formula; space group; system; functional; result
tetragonal AlCu3Pt4; I4/mmm, #139; under biaxial strain of +2% in the (001) plane; MACE-MPA-0 (machine-learned potential); average volume per atom 14.0 Å3/atom
K2LiBi; Cmcm; -; WC; CBM effective mass 0.09 m_e